When an O vacancy with added 2 F near the interface of La-doped HfO2/SiO2 on Si(001) (0.2 Å into the amorphous HfO2 from interface 2, the first interface of SiO2 with HfO2) is calculated with r2SCAN (remark: one site in one model; includes a wider rearrangement of the stack; a lower structure may be missing; not checked against measurements), the binding energy (positive if bound) relative to 2 separate atoms of interstitial F 4.0 Å into the amorphous HfO2 (Fermi level at the VBM of Si) is 1.41 eV, the binding energy (positive if bound) relative to 2 separate atoms of interstitial F 4.0 Å into the amorphous HfO2 (Fermi level at mid-gap of Si) is 1.41 eV and the binding energy (positive if bound) relative to 2 separate atoms of interstitial F 4.0 Å into the amorphous HfO2 (Fermi level at the CBM of Si) is 1.41 eV.